We ran RPBE//rev-vdW-DF2 on CH2* on Br-precovered Mo(110), 6.2 Br nm⁻² (surface cell area 1.12 nm²) (remark: the same calculation in rev-vdW-DF2 missed its lab check on clean surfaces) and found that its formation energy (against CH4(g) and H2(g)) is 0.94 eV and its change in adsorption energy from the clean surface (positive if weaker) is 0.23 eV.
We ran r²SCAN+rVV10//rev-vdW-DF2 on atomic H coadsorbed with 7.5 preadsorbed CH3 per nm² on Rh(211) (surface cell area 1.07 nm²) (remark: the same calculation in rev-vdW-DF2 missed its lab check on clean surfaces; the slab's lower magnetic state isn't used) and found that its formation energy (against H2(g)) is -0.47 eV and its change in adsorption energy from the clean surface (positive if weaker) is 0.21 eV.
We ran rev-vdW-DF2 on atomic nickel adsorbed on Al-terminated NiAl(100) (remark: this method missed its lab check) and found that its formation energy (against Ni(s)) is -0.21 eV.
We ran optB88-vdW//rev-vdW-DF2 on Zr(CH3)Cp2Cl adsorbed on Al-terminated D023-ZrAl3(110) (remark: the same calculation in rev-vdW-DF2 missed its lab check) and found that its formation energy (against Zr(s), CH4(g), HCl(g) and H2(g)) is 7.44 eV.